Calculated properties

r2SCAN+rVV10 run on monoclinic hafnium triselenide (HfSe₃) (P2₁/m, monoclinic) finished: formation enthalpy = -1.17 eV atom⁻¹
MACE-MPA-0 (machine-learned potential) run on monoclinic In₃Sc₂YSe₆ (C2/m, monoclinic) finished: formation enthalpy = -1.23 eV atom⁻¹
RPA@r2SCAN run on tetragonal AgPd₂Sc (P4/mmm, tetragonal) finished: formation enthalpy = -0.69 eV atom⁻¹
r2SCAN+D4 run on tetragonal Ga₄InAs₅ (I-4m2, tetragonal) finished: formation enthalpy = -0.42 eV atom⁻¹
DFT (PBEsol) run on rhombohedral IrSr₂Ge (R3m, rhombohedral) finished: formation enthalpy = -0.47 eV atom⁻¹
r2SCAN meta-GGA run on cubic SnMn₃ (Fm-3m, cubic) (remark: not the ground state) finished: formation enthalpy = 0.08 eV atom⁻¹
HSE06 hybrid DFT run on cubic Cu₄AuCa (F-43m, cubic) (remark: doubtful: it includes the strain energy of another functional's geometry) finished: formation enthalpy = -0.20 eV atom⁻¹
MS-PBEl run on cubic zinc metasilicate (ZnSiO₃) (Pm-3m, cubic) finished: formation enthalpy = -1.62 eV atom⁻¹; vs experiment: ZnSiO3 (phase not stated): formation enthalpy = -1260 kJ/mol, or -2.612 eV/atom (298 K)
SevenNet-l3i5+D3(BJ) (machine-learned potential) run on tetragonal GaLaO₂S (P4mm, tetragonal) finished: formation enthalpy = -2.36 eV atom⁻¹
r2SCAN meta-GGA run on tetragonal PdCuSr₂Ba₂O₄Se₂ (I-4m2, tetragonal) finished: formation enthalpy = -1.99 eV atom⁻¹
r2SCAN+SOC run on rhombohedral Ru₃NbSi₄ (R3, rhombohedral) finished: formation enthalpy = -0.55 eV atom⁻¹
HSE06 hybrid DFT run on KAgAlGaS4 (I-4) finished: formation enthalpy = -0.91 eV atom⁻¹